Calculated properties

Ge5Si2C3 (Cm), at 8 GPa
functional: LAK
calculated VBM–CBM gap: 0.0 eV

Mn3Sn (P63/mmc)
functional: LDA
remark: doubtful: it includes the strain energy of another functional's geometry
heat of formation: 0.2 eV atom⁻¹